SnSi3C2Ge2 (Cm), -2% uniaxial strain along [001] by PBEsol => average DOS within approximately ±0.2 eV of the Fermi level 0.086 states/eV per atom, E(ε) − E(0) 3.872 meV atom⁻¹, uniaxial stress (+ tensile, − compressive) -3.744 GPa
Li5V2O6 (#9) by r2SCAN => magnetization M 0.00 Bohr magnetons per atom
bismuth selenoiodide (#62), +0.8% [010] uniaxial strain by LDA => electron band mass 0.25 m_e
FeCo2Si (Fm-3m) by PW91 (remark: doubtful) => average DOS within approximately ±0.2 eV of the Fermi level 0.982 states/eV per atom, spin polarisation of the electronic states near the Fermi level -60.95 %
RhCo (#74) by PBE => heat of formation 0.08 eV per atom
InB2N2Sb (#156), at a pressure of 1.5 GPa by r²SCAN+D3(BJ) => (V − V_0)/V_0 -1.191 %
ordered Sn0.5Si0.5O2 (#4) by r²SCAN+D3(BJ) (remark: doubtful: it includes the strain energy of another functional's geometry) => heat of formation -2.31 eV per atom
Rb6TiCrO7 (#7) by PBE+U => a-axis length 6.935 Å, b-axis length 9.650 Å, c lattice constant 11.81 Å, β (conventional cell) 124.0 deg